Calculated properties

## La5In3 (space group I4/mcm), (101) surface, 11.0 Å film
DFT-r2SCAN results
mean distance to the nearest neighbour: 3.266 Å
distance between the film's outermost nuclei: 9.558 Å
shortest distance between two atoms: 3.038 Å